| crystal | symmetry | case | functional | result |
|---|---|---|---|---|
| monoclinic CoPd3Si4 | Pm | substitutional Ni on the Co site (Ni_Co), 1 of 4 replaced | MACE-MPA-0 (machine-learned potential) | substitution energy E_sub 0.07 eV |
| BeCdZn2S4 | Cm | - | TM | computed maximum gap around the Fermi energy 2.137 eV; computed ε(lowest unoccupied) − ε(highest occupied) 2.137 eV |
| (010)-oriented monoclinic GaAlBAs3 surface | Cm | slab thickness = 7.5 Å | HSE06 | specific surface energy 0.71 J/m² |
| (11-20)-oriented trigonal LiRaFeF6 surface | P312 | slab thickness = 10.6 Å | r2SCAN+rVV10 | computed E_gap 2.59 eV |